Simulation summary

crystal, case, method, Bader partial charge on the reacting Ti atom in the transition-state structure [e], Bader partial charge on the reacting N atom in the transition-state structure [e], Bader partial charge on the reacting C atom in the transition-state structure [e], Bader partial charge on the reacting H atom in the transition-state structure [e]
pristine TiN(100), "reaction Ru(EtCp)(dmpd) → C14H19Ru* + H* (by C-H scission, with the H going to the surface's N; Ru(EtCp)(dmpd) = (2,4-dimethylpentadienyl)(ethylcyclopentadienyl)ruthenium), 1.16 nm² cell", r²SCAN+rVV10, 1.88, -1.73, -0.44, 0.35